Within r2SCAN+D4, zinc-blende BP [F-43m] (+1.5% shear strain between [110] and [001]) is found to have a computed bandgap energy of 1.3 eV. When unstrained BP (adamantine, F-43m) is measured, the band gap is 2.0 eV (300 K).